We ran HISS on an N dangling bond (backed by three Ga) with added F near the interface of SiO2 on the polar faces of GaN (1.1 Å into the GaN from interface 2, the N face, (000-1), of GaN against SiO2) (remark: one site in one model; one charge is only metastable; a lower structure may be missing; the carrier is trapped on other atoms nearby; the same calculation in HSE06 missed its lab check) and found that its thermodynamic charge-state transition energy (+2/+1) from the valence band top of GaN is -0.20 eV.
When a Ga vacancy with 3 extra H atoms near the Al2O3/GaN(0001) interface (0.8 Å from the Al2O3/Ga-face GaN(0001) interface (interface 1), on the GaN side) is calculated with HSE06 (remark: one site in one model; a metastable level; the defect moves or rebonds away from this site; includes a wider rearrangement of the stack; this method missed its lab check), the thermodynamic charge-state transition energy (+3/+2) from the valence band top of GaN is 1.45 eV.